DFT results

PBEsol run on Pb4GeCSn2 (P-4m2), 3 + 3 superlattice finished: density of states within about 0.4 eV of the Fermi energy = 0.397 states/eV per atom
MS2 run on FeW (Pm-3m), 1/1 superlattice finished: density of states within about 0.4 eV of the Fermi energy = 0.722 states/eV per atom, spin polarization P close to the Fermi level = 40.68 %, largest atomic spin magnetic moment = 1.740 μ_B
GFN1-xTB (tight binding) run on TiMoSe4 (P-6m2) (remark: doubtful: it relaxed to a cell whose proportions differ from the given one's by over 8%) finished: density of states within about 0.4 eV of the Fermi energy = 0.663 states/eV per atom
rSCAN run on NbSbTe8 (P422), 1/1 superlattice finished: density of states within about 0.4 eV of the Fermi energy = 0.319 states/eV per atom
vdW-DF-cx run on TiSSe, sheet, two layers, turned 180°, Se over Se finished: density of states within about 0.2 eV of the Fermi energy = 0.253 states/eV per atom, adhesion energy between the two layers = 0.372 J/m^2
LDA run on SrPbPI, 2D form (remark: doubtful) finished: ionisation energy = 6.25 eV
PBE+D3(BJ) run on ZrTiCl8 (P2), 1/1 superlattice (remark: doubtful) finished: me* = 5.57 m_0
PBEsol run on PtPdSe4 (P2/m) finished: density of states within about 0.4 eV of the Fermi energy = 0.341 states/eV per atom